Calculated properties

BaSr2InO (space group P4/mmm) was studied in r²SCAN+rVV10, where its density of states at the Fermi level equals 0.54 per eV per atom.

the strontium gallium antimonide Sr₃GaSb₃ (space group No. 14) was studied in r²SCAN+rVV10, where its calculated smallest direct gap equals 0.63 eV and its calculated energy gap including spin-orbit interaction equals 0.38 eV.

AgInCr4S8 (space group F-43m) was studied in r2SCAN meta-GGA, where its EFG V_zz (Ag) equals 0.00 ×10²¹ V/m², its EFG V_zz (In) equals 0.00 ×10²¹ V/m², its EFG V_zz (Cr) equals -1.23 ×10²¹ V/m², its quadrupole asymmetry parameter for chromium equals 0.00, its abs(C_Q) for Cr equals 4.45 MHz and its Cr NQR frequency ν_NQR (highest line) equals 2.23 MHz.

the niobium molybdenum carbide NbMoC (space group No. 43) was studied in r2SCAN meta-GGA, where its Nb 4d orbital occupancy per atom equals 4.1, its normalized first moment of the occupied Nb 4d projected density of states about E_F equals -3.03 eV, its Mo 4d orbital occupancy per atom equals 5.0, its normalized first moment of the occupied Mo 4d projected density of states about E_F equals -3.10 eV, its C 2p orbital occupancy per atom equals 3.2 and its normalized first moment of the occupied C 2p projected density of states about E_F equals -4.81 eV.